Calculated properties

With DFT-LDA, we obtain for HgCd2SSe2 (space group P3m1) a density of states within about 0.2 eV of the Fermi level of 0.388 states/eV per atom.

Calculations on CdPbSTe (space group Cm, No. 8) with DFT (PBEsol) yield a lowest optical phonon at the zone centre (negative if imaginary) of 30.87 cm⁻¹.